Calculated properties

* kesterite SnZnCu2S4, I_S center, 25% I: r2SCAN meta-GGA lattice constant a 5.660 Å, lattice constant c 11.47 Å, mean distance from the doped site to its 4 nearest neighbours 2.946 Å, change in volume per atom 15.50 %
* Al2FeBiO6 (No. 146), neutral V_O center (4-fold site), 40-atom cell, from the pure elements: HSE06 hybrid DFT (remark: not the ground state; doubtful: it includes the strain energy of another functional's geometry) defect formation energy 3.44 eV
* Nb2PtTe6 (No. 12), isolated sheet, 2 layers: vdW-DF-C09 work function 4.76 eV
* CdCsN3O6 (No. 146), neutral N_i center, 33-atom cell: HSE06 hybrid DFT largest shift of a host atom 1.017 Å
* Ca3Pd2Sn3 (C2/m): BEEF-vdW density of states within about 0.2 eV of the Fermi level 0.434 states/eV per atom
* WCs2ClBr5 (No. 107), neutral W_i center, 36-atom cell, from the pure elements: optPBE-vdW (remark: doubtful: it includes the strain energy of another functional's geometry) defect formation energy 2.87 eV
* InZn4Ag (No. 216), neutral V_In center, 24-atom cell, from the pure elements: PET-OMat-S (machine-learned potential) defect formation energy 0.05 eV
* YbPdBi (F-43m): HSE03 computed band gap 0.00 eV
* Ag5ZnSb (P4/mmm), Ni substituting for Zn, 1 in 4: optB86b-vdW density of states within about 0.4 eV of the Fermi level 0.417 states/eV per atom
* Pt3TiSi6 (No. 156): HSE06 hybrid DFT computed band gap 0.00 eV
* TlSe-type InKS2 (No. 140): PET-OMAD-S (machine-learned potential) bulk modulus 25 GPa
* SnRbCsBr6 (No. 216): DFT-LDA bulk modulus 19 GPa
* Ti3Se4 (No. 176), Y_Ti center, 1 in 12: r2SCAN meta-GGA substitution energy -0.72 eV
* beta1-Ni3Si, In_Ni center, 1 in 24: HSE06 hybrid DFT substitution energy 1.47 eV
* La2Sr(10-10) surface (No. 164), 9.8 Å film: DFT (PBEsol) surface energy 0.70 J/m²
* PtIr2(100) surface (No. 139), 9.6 Å film: MS-B86bl work function 4.91 eV